First-principles data

r²SCAN ΔSCF on r²SCAN+rVV10 geometries gives a surface Co atom (bonded to 9 Co, and to Al of the adsorbate; level with the adsorbate-free surface's top heavy atom; one of 3 alike) beside reacted AlHMe2 (split into CH3Al (on Co), H (on Co) and CH3 (on Co)) on uncovered (0001) face of cobalt (surface coverage 1.19 nm⁻²) (remark: its lab check passed, but had no case like this; other products may be lower; about the mean of a spin-split line) a core-level Co 2p3/2 binding-energy shift (relative to the substrate's own line) of -0.02 eV, an initial-state part of the Co 2p3/2 shift (relative to the substrate's own line) of -0.09 eV and a final-state (screening) part of the Co 2p3/2 shift (relative to the substrate's own line) of 0.07 eV.
PBEsol ΔSCF on r²SCAN+rVV10 geometries gives a Co atom (in C6H5CoO; bonded to 6 C, and to 2 Pt of the surface) of the adsorbed product of the step CoCp(CO)2 → Co(C5H5)(CO)* + CO* on uncovered (111) face of platinum (surface coverage 0.94 nm⁻²) (remark: not checked against measurements; not fully relaxed in its magnetic state; the product may have lower forms; less sure for a transition metal in a compound) a core-level Co 2p3/2 binding-energy shift (relative to Co bonded to 7 C in gaseous CoCp(CO)2, after adding the adsorbate-free surface's work function) of -1.95 eV.
PBEsol ΔSCF on r²SCAN+rVV10 geometries predicts that a surface Co atom (bonded to 7 Si, and to Cl and Mo of the adsorbate; 0.4 Å below the adsorbate-free surface's top heavy atom) beside reacted MoOCl4 (split into Cl2MoO (on Co and Si), Cl (on Si) and Cl (on Co and Si)) on clean CoSi2(111) with the surface stacking sequence Si/Co/Si (surface coverage 0.91 nm⁻²) (remark: its lab check passed, but had no case like this; other products may be lower) has a core-level Co 2p3/2 binding-energy shift (relative to the substrate's own line) of -0.09 eV.